Q: What does transition-state theory on rev-vdW-DF2//r²SCAN+rVV10 give for dichlorobis(cyclopentadienyl)hafnium adsorbed on a full inhibitor layer of bis(dimethylamino)dimethylsilane (bound by SiMe2(NMe2)2 + H* → SiC4H12N* + C2H7N; 2.1 per nm²), less one molecule per cell, on amorphous SiO2 with 4.1 OH per nm² (1.45 nm² cell) (remark: not checked against measurements; one patch of a glass that a learned potential made; the reference layer relaxed to a lower form; the slab has a lower form; with estimated vibrations)?
A: The Arrhenius parameter E$_a$ of molecular desorption at 250 °C is 0.69 eV, the common logarithm of k$_{des}$ in s⁻¹ for the molecularly adsorbed species leaving intact at 150 °C is 9.4, the common logarithm of k$_{des}$ in s⁻¹ for the molecularly adsorbed species leaving intact at 250 °C is 11.0 and the common logarithm of k$_{des}$ in s⁻¹ for the molecularly adsorbed species leaving intact at 350 °C is 12.0.